Calculated properties

At the DFT (LDA) level, an isolated sheet of NbMoSe2Te2 (-1.5% biaxial strain in its plane) (remark: doubtful) shows an electron work function of 5.24 eV.
According to PBE+SOC, an isolated sheet of AgTa2S4 has an electron work function of 5.61 eV.
At the DFT-PBE level, an isolated sheet of Cu2Sb2Se5 (-2% biaxial strain in its plane) shows an electron work function of 4.86 eV.
According to DFT (LDA), an isolated sheet of NiSBr (on the lattice of CrSBr) has an electron work function of 5.53 eV.
At the MS2 level, an isolated sheet of FeBi2Se4 (+3% biaxial strain in its plane) shows an electron work function of 5.19 eV.
At the r²SCAN+rVV10 level, an isolated sheet of Pt3Ge5S3Se5 shows an electron work function of 4.34 eV.
According to DFT-PBE, an isolated sheet of TaWS4 has an electron work function of 5.81 eV.
According to DFT-PBE, a sheet of FeAlO2Cl2 (remark: not the ground state; doubtful) has an electron work function of 6.49 eV.
According to DFT (LDA), an isolated sheet of LuNbSe6 (remark: doubtful) has an electron work function of 5.67 eV.
According to RPBE, an isolated sheet of ordered SnS1.5Te0.5 (on the lattice of W2S3Te) (remark: doubtful: the cells may differ in a second way, such as a distortion that only some of them made, so their differences needn't come from the stated change) has an electron work function of 4.44 eV.
At the DFT-PBEsol level, an isolated sheet of Sn3SSe3Te2 (remark: doubtful) shows an electron work function of 5.38 eV.
At the SCAN level, an isolated sheet of niobium(IV) selenide (NbSe2) shows an electron work function of 5.68 eV.
According to DFT-PBE, an isolated sheet of HfSnSe4 (-1% uniaxial strain along a shortest lattice vector) has an electron work function of 5.81 eV.
According to PBEsol+SOC, an isolated sheet of ZrReSe4 has an electron work function of 5.38 eV.
According to DFT (r2SCAN), an isolated sheet of NbWS4 (+2.4% biaxial strain in its plane) has an electron work function of 6.14 eV.
At the DFT-PBEsol level, an isolated sheet of HfSTe (+1.2% biaxial strain in its plane) shows an electron work function of 4.67 eV.
According to DFT-PBEsol, a sheet of RuFeCl6 has an electron work function of 6.11 eV.
According to DFT-PBEsol, an isolated sheet of SnTeSe has an electron work function of 5.13 eV.
At the WC level, an isolated sheet of tungsten(IV) telluride (WTe2) (+4% uniaxial strain in its plane, at right angles to a shortest lattice vector, other dimensions held) shows an electron work function of 4.46 eV.
According to DFT (r2SCAN), an isolated sheet of TiSnSSe3 (+3% uniaxial strain along a shortest lattice vector) has an electron work function of 6.17 eV.
At the DFT-PBE level, an isolated sheet of ordered SnTe0.5Se0.5 (on the lattice of Ge2TeSe) shows an electron work function of 3.45 eV.
At the DFT (LDA) level, an isolated sheet of ordered Zr0.5Ti0.5Se2 (+1% biaxial strain in its plane) shows an electron work function of 5.54 eV.
At the revPBE level, an isolated sheet of CrNbSe4 (+1.2% biaxial strain in its plane) (remark: doubtful) shows an electron work function of 5.52 eV.
At the DFT (LDA) level, a sheet of ReMoS2Se2 (+1% biaxial strain in its plane) (remark: doubtful) shows an electron work function of 4.44 eV.
At the DFT-PBE level, a sheet of NbWS2Se2 (+1.5% biaxial strain in its plane) shows an electron work function of 5.63 eV.
According to DFT-PBE, an isolated sheet of GeSc2SeTe3 (+1% biaxial strain in its plane) (remark: doubtful) has an electron work function of 4.62 eV.
At the PW91 level, an isolated sheet of WVSe2Te2 (+6% uniaxial strain along a shortest lattice vector) (remark: doubtful) shows an electron work function of 4.84 eV.
According to DFT-PBEsol, an isolated sheet of CrAsS4 (+0.75% biaxial strain in its plane) (remark: not the ground state) has an electron work function of 5.76 eV.
According to DFT (r2SCAN), a sheet of NbSnS4 has an electron work function of 5.78 eV.
At the rSCAN level, a sheet of Ni2SeTe (+2.4% uniaxial strain along a shortest lattice vector) (remark: doubtful) shows an electron work function of 5.08 eV.
According to PBE+rVV10L, an isolated sheet of Au2Te2S has an electron work function of 4.81 eV.
According to PBEsol+SOC, an isolated sheet of TiSnS3Se (+2% biaxial strain in its plane) has an electron work function of 5.97 eV.